DFT results

AM05 gives LaAu₂In (101̄0) (P6₃/mmc) (film thickness 12.5 Å) a work function of 3.18 eV.

optPBE-vdW predicts that the (11-20) surface of Au5CuSn6 (P-31m) (11.2 Å film) has a work function of 4.49 eV.

vdW-DF-cx predicts that Hf₂Ru (110) (P4/mmm) (film thickness 9.1 Å) has a work function of 4.26 eV.

HISS gives Fe₃CoPt₄ (110) (P4/mmm) (film thickness 5.7 Å) (remark: doubtful: the cells may be in different spin or electronic states, so their differences needn't come from the stated change) a work function of 4.75 eV.

DFT-r2SCAN predicts that Co₂Pt₂Ni₃ (100) (C2/m) (film thickness 12.0 Å) has a work function of 4.53 eV.

r2SCAN+rVV10 predicts that the (110) surface of V5Mo (C2/m) (11.0 Å film) has a work function of 4.00 eV.

vdW-DF-C09 gives La₅In₃ (100) (I4/mcm) (film thickness 12.7 Å) a work function of 2.63 eV.

HISS gives PdNiCu₂ (101̄0) (R3̄m) (film thickness 6.0 Å) (remark: doubtful) a work function of 4.58 eV.

WC gives the (11-20) surface of Y3Sc2 (R-3m) (3.4 Å film) a work function of 2.21 eV.

DFT-PBEsol predicts that the (100) surface of K2PdS2 (Immm) (9.0 Å film) (remark: doubtful) has a work function of 2.82 eV.

DFT-HSE06 gives a neutral Se vacancy (next to 2 Mo and 1 V) in a sheet of PtVMoSe6 (27-atom cell) a work function of 5.49 eV.

HISS predicts that the (100) surface of TaMoO4 (Cmmm) (13.9 Å film) has a work function of 4.22 eV.

DFT (LDA) predicts that PdIn (001) (P2₁3) (film thickness 10.4 Å) has a work function of 4.64 eV.

vdW-DF-cx gives CoPt₂Ni (112̄0) (R3̄m) (film thickness 8.0 Å) a work function of 4.83 eV.

BEEF-vdW predicts that Sc₃RhPd₂Ga₃ (101̄0) (P6̄2m) (film thickness 12.6 Å) has a work function of 4.01 eV.

DFT-PBEsol gives TiTa₂NbC₄ (100) (I4̄m2) (film thickness 4.4 Å) a work function of 3.43 eV.